DFT-PBEsol run on CIr2W3Zn in Fd-3m finished: bulk modulus B = 328 GPa
DFT-r2SCAN run on HfNa3NiO12V3 in Ia-3 finished: bulk modulus B = 82 GPa
DFT-r2SCAN run on C9CsGa6O6Ti18 in P-31m finished: bulk modulus B = 107 GPa
DFT-r2SCAN run on Zr3In in Pm-3m finished: bulk modulus B = 100 GPa
DFT-r2SCAN run on Al3SbTe6 in P-31c finished: bulk modulus B = 10 GPa
r²SCAN+rVV10 run on Sr4PdO5 in I4/m finished: bulk modulus B = 106 GPa
r²SCAN+rVV10 run on Ca3MgNaOs2Si2 in P4/nmm finished: bulk modulus B = 32 GPa
r²SCAN+rVV10 run on Al4C4Th in I4/m finished: bulk modulus B = 174 GPa
r²SCAN+rVV10 run on In2Se5 in P212121 finished: bulk modulus B = 20 GPa
r²SCAN+rVV10 run on Ag2CdSSnTe3 in Cm finished: bulk modulus B = 46 GPa
r²SCAN+rVV10 run on GaIn3Nb4Pt4 in P-43m finished: bulk modulus B = 173 GPa
DFT-r2SCAN run on Mn5Ir4B24 in P2/m finished: bulk modulus B = 275 GPa
DFT-r2SCAN run on CdZrO3 in Pnma finished: bulk modulus B = 181 GPa
DFT-r2SCAN run on AsRuSb in P2_12_12_1 finished: bulk modulus B = 141 GPa
DFT-r2SCAN run on AgAl16Hf16Ni31 in I-43m finished: bulk modulus B = 172 GPa
DFT-r2SCAN run on NaSr2Ir6B6 in Fddd finished: bulk modulus B = 176 GPa
r²SCAN+rVV10 run on Ag2Au4Pt3 in P-3m1 finished: bulk modulus B = 190 GPa
DFT-r2SCAN run on HfWC2 in P63/mmc finished: bulk modulus B = 316 GPa
DFT-r2SCAN run on Nb3Ge (niobium-germanium) in P4/mmm finished: bulk modulus B = 176 GPa
DFT-r2SCAN run on CdCu3In3MgS16Si4 in Pc finished: bulk modulus B = 39 GPa
r²SCAN+U run on AgMnO6Te in C2 finished: bulk modulus B = 116 GPa
DFT-r2SCAN run on ScTaW2C4 in Pmmn finished: bulk modulus B = 320 GPa
DFT-r2SCAN run on Au7Pd in I4/mmm finished: bulk modulus B = 158 GPa
DFT-r2SCAN run on CsNa2 in Fd-3m finished: bulk modulus B = 4 GPa
DFT-r2SCAN run on BaCu2O4 in P2/m finished: bulk modulus B = 60 GPa
r²SCAN+rVV10 run on As5Ga4In in P2_1 finished: bulk modulus B = 71 GPa
DFT-r2SCAN run on LiAsTeO6 in P-31c finished: bulk modulus B = 83 GPa
DFT-PBEsol run on Nb6O in Fddd finished: bulk modulus B = 204 GPa
DFT-r2SCAN run on Zn2(CO3)(OH)2 in P21/c finished: bulk modulus B = 87 GPa
DFT-r2SCAN run on CoSn-type iron monostannide finished: bulk modulus B = 95 GPa
r²SCAN+D4 run on Li2BiAsS4 in P21 finished: bulk modulus B = 25 GPa
DFT-r2SCAN run on pyrite-type SiO2 in Pa-3 finished: bulk modulus B = 351 GPa [experimental value: SiO2 (amorphous, fused silica): bulk modulus = 36.6 GPa]